DFT results

Crystal  Symmetry  Case  Theory  Calculated widest gap near the Fermi level [eV]  Calculated gap between filled and empty levels [eV]
HgCN2  P21/c  Zn substituting for Hg, 1 in 8  DD-PBE0+SOC  3.643  3.643
In5NP4  I-4  -  HSE06  0.931  0.931